Calculated properties

Q: What does optB88-vdW give for a (1 0 0)-oriented surface of Lu-Pd-In compound Lu2Pd2In (P4/mbm) (3.8 Å film) (remark: doubtful: the k-mesh, or the interpolation on it, may be too coarse)?
A: The electronic DOS in a window of about ±0.2 eV centered on the Fermi energy is 0.806 states/eV per atom.

Task: estimate the r2SCAN result for 1T-TiTe2.
Answer: electronic DOS in a window of about ±0.2 eV centered on the Fermi energy 0.419 states/eV per atom and mean carrier speed at the Fermi energy 4.051 10⁵ m/s

Task: estimate the r2SCAN result for the (10-11) surface of PdNi4 (R-3m) (4.5 Å film).
Answer: electronic DOS in a window of about ±0.2 eV centered on the Fermi energy 0.851 states/eV per atom, spin polarization near the Fermi level -64.70 % and largest local magnetic moment (spin contribution) 1.051 Bohr magnetons

Task: estimate the LDA result for Al2NP (R-3m).
Answer: electronic DOS in a window of about ±0.2 eV centered on the Fermi energy 0.205 states/eV per atom and mean carrier speed at the Fermi energy 8.239 10⁵ m/s

Q: What does PBE give for the (100) surface of WGe2 (I4/mmm) (11.6 Å film)?
A: The electronic DOS in a window of about ±0.2 eV centered on the Fermi energy is 0.505 states/eV per atom.

Task: estimate the PBE result for a film, in (110) orientation, of Ni-Al compound NiAl (about 8 Å thick, with Si for the outermost Al).
Answer: electronic DOS in a window of about ±0.2 eV centered on the Fermi energy 0.446 states/eV per atom

Q: What does PBE+D3(BJ) give for a two-dimensional (2D) nanosheet of 4H-NbSe2 (4 layers)?
A: The electronic DOS in a window of about ±0.2 eV centered on the Fermi energy is 0.866 states/eV per atom.

Q: What does PBEsol give for a (1 1 0)-oriented surface of half-Heusler YAuPb (9.5 Å film)?
A: The electronic DOS in a window of about ±0.2 eV centered on the Fermi energy is 0.487 states/eV per atom.

Task: estimate the PBE result for a (1 1 0)-oriented surface of B2 ScAg (Pm-3m) (12.2 Å film).
Answer: electronic DOS in a window of about ±0.2 eV centered on the Fermi energy 1.016 states/eV per atom

Task: estimate the r2SCAN result for B2 CoAl.
Answer: electronic DOS in a window of about ±0.2 eV centered on the Fermi energy 0.329 states/eV per atom and mean carrier speed at the Fermi energy 3.418 10⁵ m/s

Task: estimate the PBEsol result for a (10-10)-oriented surface of C14 HfCr2 (4.3 Å film).
Answer: electronic DOS in a window of about ±0.2 eV centered on the Fermi energy 1.396 states/eV per atom

Q: What does PBE give for a (11-20)-oriented surface of GeSiCSn (R3m) (5.7 Å film)?
A: The electronic DOS in a window of about ±0.2 eV centered on the Fermi energy is 0.478 states/eV per atom.

Q: What does PBE give for niobium tungsten silicide (NbW2Si6) (C2/m)?
A: The electronic DOS in a window of about ±0.2 eV centered on the Fermi energy is 0.276 states/eV per atom.

Q: What does LDA give for a (1 1 1)-oriented surface of Ti-Ag compound TiAg3 (Pm-3m) (4.7 Å film)?
A: The electronic DOS in a window of about ±0.2 eV centered on the Fermi energy is 1.242 states/eV per atom, the spin polarization near the Fermi level is 51.97 % and the largest local magnetic moment (spin contribution) is 1.025 Bohr magnetons.

Q: What does r2SCAN give for a (0 1 0)-oriented surface of palladium cobalt silicide (Pd4Co2Si3) (Amm2) (20.6 Å film)?
A: The electronic DOS in a window of about ±0.2 eV centered on the Fermi energy is 0.447 states/eV per atom, the spin polarization near the Fermi level is -40.53 % and the largest local magnetic moment (spin contribution) is 1.347 Bohr magnetons.

Task: estimate the BLYP result for a (1 1 0)-oriented surface of V-Mn-Fe compound V2MnFe (P4/mmm) (8.0 Å film).
Answer: electronic DOS in a window of about ±0.2 eV centered on the Fermi energy 0.879 states/eV per atom, spin polarization near the Fermi level -13.36 % and largest local magnetic moment (spin contribution) 0.600 Bohr magnetons

Q: What does PBE give for a (0 0 1)-oriented surface of B20 AuBe (4.7 Å film)?
A: The electronic DOS in a window of about ±0.2 eV centered on the Fermi energy is 0.287 states/eV per atom.

Task: estimate the PBE result for a (10-10)-oriented surface of hafnium chromium nitride (Hf2CrN3) (P-3m1) (8.2 Å film).
Answer: electronic DOS in a window of about ±0.2 eV centered on the Fermi energy 0.368 states/eV per atom, spin polarization near the Fermi level 23.59 % and largest local magnetic moment (spin contribution) 2.126 Bohr magnetons

Task: estimate the PBE result for a (11-20)-oriented surface of bismuth ruthenium oxide (BiRuO3) (R3c) (8.7 Å film).
Answer: electronic DOS in a window of about ±0.2 eV centered on the Fermi energy 0.705 states/eV per atom

Q: What does r2SCAN+rVV10 give for bismuth selenide (Bi3Se4) (R-3m)?
A: The electronic DOS in a window of about ±0.2 eV centered on the Fermi energy is 0.375 states/eV per atom.

Task: estimate the r2SCAN+rVV10 result for a (1 0 0)-oriented surface of Ag-In-Cu-Sn compound AgInCuSn (Pmn21) (6.2 Å film) (remark: doubtful).
Answer: electronic DOS in a window of about ±0.2 eV centered on the Fermi energy 0.391 states/eV per atom

Q: What does PBE+D3(BJ) give for the Au-Cu-Sn compound AuCuSn2 (Pnnm)?
A: The electronic DOS in a window of about ±0.2 eV centered on the Fermi energy is 0.324 states/eV per atom.

Task: estimate the PBE result for a (1 1 0)-oriented surface of CsCl-type CoGa (10.2 Å film).
Answer: electronic DOS in a window of about ±0.2 eV centered on the Fermi energy 0.670 states/eV per atom

Task: estimate the RPBE result for a (0 0 1)-oriented surface of FeSi-type MnSi (9.0 Å film).
Answer: electronic DOS in a window of about ±0.2 eV centered on the Fermi energy 0.564 states/eV per atom, spin polarization near the Fermi level -26.35 % and largest local magnetic moment (spin contribution) 2.917 Bohr magnetons

Task: estimate the PBEsol result for a (10-10)-oriented surface of Fe-Pd compound FePd (P63/mmc) (9.3 Å film).
Answer: electronic DOS in a window of about ±0.2 eV centered on the Fermi energy 0.804 states/eV per atom, spin polarization near the Fermi level -62.34 % and largest local magnetic moment (spin contribution) 3.003 Bohr magnetons

Task: estimate the r2SCAN+SOC result for a two-dimensional (2D) nanosheet of tantalum titanium selenide (TaTi2Se6) (C2/m) (1 layer).
Answer: electronic DOS in a window of about ±0.2 eV centered on the Fermi energy 0.426 states/eV per atom

Task: estimate the PBE result for a (1 1 0)-oriented surface of Fe-Al compound Fe3Al (Fm-3m) (4.1 Å film).
Answer: electronic DOS in a window of about ±0.2 eV centered on the Fermi energy 0.817 states/eV per atom, spin polarization near the Fermi level -17.72 % and largest local magnetic moment (spin contribution) 2.439 Bohr magnetons

Task: estimate the PBE result for a (11-20)-oriented surface of nickel cobalt silicide (NiCoSi4) (R-3m) (5.7 Å film).
Answer: electronic DOS in a window of about ±0.2 eV centered on the Fermi energy 0.603 states/eV per atom

Q: What does PBE give for the (0001) surface of rhombohedral Sb (R-3m) (11.0 Å film) (remark: doubtful)?
A: The electronic DOS in a window of about ±0.2 eV centered on the Fermi energy is 0.062 states/eV per atom.

Q: What does BLYP give for a (1 0 0)-oriented surface of Hf-Ti compound HfTi2 (C2/m) (4.8 Å film)?
A: The electronic DOS in a window of about ±0.2 eV centered on the Fermi energy is 1.572 states/eV per atom.

Task: estimate the LDA result for a (1 0 0)-oriented surface of cobalt nickel silicide (Co2NiSi6) (Immm) (7.6 Å film).
Answer: electronic DOS in a window of about ±0.2 eV centered on the Fermi energy 0.554 states/eV per atom

Task: estimate the PBEsol result for a (1 0 0)-oriented surface of tungsten ruthenium oxide (WRuO4) (Cmmm) (6.8 Å film).
Answer: electronic DOS in a window of about ±0.2 eV centered on the Fermi energy 0.618 states/eV per atom